We ran PBE+D3(BJ) on a neutral Al vacancy (V_Al) (site 5 of 8) in trigonal Al8S3Se5 (space group P3m1) (supercell of 48 atoms) (remark: doubtful: the moment doesn't fit the electron count, so bands are partly filled on this k-mesh) and found that its total spin magnetic moment of the cell is 0.625 μB and its maximum spin magnetic moment on a single atom is 0.029 μB. When Ti substituting for Sc in half-Heusler ScPdSb (space group F-43m) (1 in 8) is calculated with r2SCAN+D3(BJ)-ATM (remark: doubtful), the total spin magnetic moment of the cell is 0.333 μB and the maximum spin magnetic moment on a single atom is 0.320 μB.